Computed values

compound, case, method, remark, initial-state O 1s core-level shift (CLS) from the mean O binding energy in the defect-free film [eV], initial-state O 1s core-level binding energy shift relative to the same atom in the defect-free structure [eV]
amorphous Ga-Zn oxide (Ga:Zn = 2:1), "O atom (bonded to 2 Ga and 1 Zn; 2.81 Å from the defect) at an O vacancy (charge +2; the missing O was bonded to 3 Ga; nearest metals Ga at 2.3 Å, Ga at 2.4 Å, Ga at 2.7 Å, Zn at 2.9 Å and Ga at 3.1 Å)", DFT (r2SCAN), "not checked against measurements; a learned potential made the glass; includes a lasting rearrangement of the glass; without the cell's charged background, about 0.2 eV higher per unit of positive charge; with the core hole its sign may differ", -0.12, 0.22
a-In–Ga–Zn–O with cation ratio In:Ga:Zn = 2:3:1, "O atom (bonded to 2 In and 2 Ga; 2.76 Å from the defect) at an O vacancy holding one H (charge +1; as H on metal; the missing O was bonded to 2 In and 2 Ga; nearest metals In at 2.1 Å, Ga at 2.2 Å, Ga at 2.4 Å, In at 2.5 Å and Zn at 2.9 Å)", DFT (r2SCAN), "not checked against measurements; a learned potential made the glass; without the cell's charged background, about 0.2 eV higher per unit of positive charge; with the core hole its sign may differ", 0.27, 0.29
amorphous gallium-zinc oxide (1:5 Ga:Zn), "O atom (bonded to 4 Zn; 3.85 Å from the defect) at interstitial H (charge -1; as a hydroxyl; nearest metals Ga at 2.3 Å, Zn at 2.6 Å, Zn at 2.7 Å, Ga at 2.7 Å and Ga at 3.4 Å)", DFT (r2SCAN), "not checked against measurements; a learned potential made the glass; metals trap two of the electrons, and in HSE06 such forms are almost never as stable as charge +1; without the cell's charged background, about 0.2 eV higher per unit of positive charge; with the core hole its sign may differ", -0.18, -0.21
amorphous In-Zn oxide (In:Zn = 1:1), "O atom (bonded to 1 In and 3 Zn; 2.77 Å from the defect) at an O vacancy (charge 0; the missing O was bonded to 1 In and 2 Zn; nearest metals In at 1.2 Å, Zn at 1.8 Å, Zn at 1.8 Å, In at 3.4 Å and Zn at 3.5 Å)", DFT (r2SCAN), not checked against measurements; a learned potential made the glass; with the core hole its sign may differ, 0.03, 0.05
amorphous In-Ga oxide (In:Ga = 1:1), "O atom (bonded to 3 Ga; 3.84 Å from the defect) at interstitial H (charge +1; as a hydroxyl; nearest metals In at 2.4 Å, Ga at 2.4 Å, Ga at 2.5 Å, In at 2.6 Å and In at 3.8 Å)", DFT (r2SCAN), "not checked against measurements; a learned potential made the glass; without the cell's charged background, about 0.2 eV higher per unit of positive charge; with the core hole its sign may differ", 1.22, 0.14
amorphous indium-zinc oxide (1:2 In:Zn), "O atom (bonded to 1 In and 3 Zn; 3.87 Å from the defect) at interstitial H (charge -1; as a hydroxyl; nearest metals Zn at 2.4 Å, Zn at 2.4 Å, In at 2.6 Å, In at 2.7 Å and Zn at 2.7 Å)", DFT (r2SCAN), "not checked against measurements; a learned potential made the glass; it may ionize in a larger cell; metals trap two of the electrons, and in HSE06 such forms are almost never as stable as charge +1; includes a lasting rearrangement of the glass; without the cell's charged background, about 0.2 eV higher per unit of positive charge; with the core hole its sign may differ", 0.35, -0.12
amorphous gallium-zinc oxide (5:1 Ga:Zn), "O atom (bonded to 2 Ga and 1 Zn; 3.00 Å from the defect) at an O vacancy holding one H (charge +1; as H on metal; the missing O was bonded to 3 Ga; nearest metals Ga at 1.8 Å, Ga at 2.1 Å, Ga at 2.9 Å, Ga at 3.1 Å and Ga at 3.7 Å)", DFT (r2SCAN), "not checked against measurements; a learned potential made the glass; includes a lasting rearrangement of the glass; without the cell's charged background, about 0.2 eV higher per unit of positive charge; with the core hole its sign may differ", -0.21, -0.15
amorphous In-Ga-Zn oxide (In:Ga:Zn = 1:4:1), "O atom (of a hydroxyl; neighbours Ga at 1.91 Å (which has 4 O), Ga at 1.93 Å (5 O); H at 0.983 Å; 0.98 Å from the defect) at interstitial H (charge +1; as a hydroxyl; nearest metals Ga at 2.4 Å, Ga at 2.4 Å, Ga at 2.8 Å, Zn at 2.9 Å and Ga at 3.0 Å)", DFT (r2SCAN), "not checked against measurements; a learned potential made the glass; without the cell's charged background, about 0.2 eV higher per unit of positive charge; with the core hole its sign may differ", 1.12, 0.74
amorphous gallium-zinc oxide (1:1 Ga:Zn), "O atom (bonded to 2 Ga and 1 Zn; 2.98 Å from the defect) at interstitial H (charge +1; as a hydroxyl; nearest metals Ga at 2.3 Å, Ga at 2.3 Å, Zn at 2.4 Å, Ga at 2.7 Å and Zn at 3.0 Å)", DFT (r2SCAN), "not checked against measurements; a learned potential made the glass; includes a lasting rearrangement of the glass; without the cell's charged background, about 0.2 eV higher per unit of positive charge; with the core hole its sign may differ", -0.03, -0.02
amorphous indium-zinc oxide (2:1 In:Zn), "O atom (bonded to 3 In; 3.54 Å from the defect) at interstitial H (charge +1; as a hydroxyl; nearest metals In at 2.6 Å, In at 2.6 Å, In at 2.9 Å, In at 3.4 Å and In at 3.5 Å)", DFT (r2SCAN), "not checked against measurements; a learned potential made the glass; without the cell's charged background, about 0.2 eV higher per unit of positive charge; with the core hole its sign may differ", -0.48, 0.31